According to PBEsol, the (100) surface of SrNbO3 [Pnma] (5.7 Å film) has a work function φ of 2.47 eV.
According to PBEsol+SOC, Y3Co2Zn [P4/mmm, No. 123] has a DOS near EF (about ±0.2 eV) of 0.627 states/eV per atom, a largest atomic spin magnetic moment of 0.561 μB and a largest single-atom μ_orb (magnitude) of 0.033 μB.
According to LDA, the Cu2HfS3(110) surface [C2/m, No. 12] (film 3.6 angstroms in thickness) (remark: doubtful: it includes the strain energy of another functional's geometry) has an E_surf of 0.74 J m-2.
At the PBEsol level, the (010) surface of PbSnSSe [Cm] (4.2 Å film) shows a VBM depth below vacuum of 5.29 eV.
At the GAM level, neutral V_Ti (site 2 of 2) in ordered Hf0.2Ti0.8C [R-3m, No. 166] (40-atom cell, μi = μi(pure element)) (remark: doubtful: it includes the strain energy of another functional's geometry) shows a formation enthalpy of 8.21 eV.
According to MACE-MPA-0 (machine-learned potential), Cu5Ag4 [I4/mmm, No. 139] has a formation energy of 0.09 eV atom⁻¹.
At the LDA level, neutral V_Si (site 3 of 9) in ordered Sn0.0625Ge0.125Si0.8125 [Cm, No. 8] (32-atom cell, μi = μi(pure element)) (remark: doubtful: it includes the strain energy of another functional's geometry) shows a formation enthalpy of 3.33 eV.
According to vdW-DF-cx, neutral V_Hf in Ca3YHf2As6 [C2/m, No. 12] (36-atom cell, μi = μi(pure element)) (remark: doubtful: it includes the strain energy of another functional's geometry) has a formation enthalpy of 6.12 eV.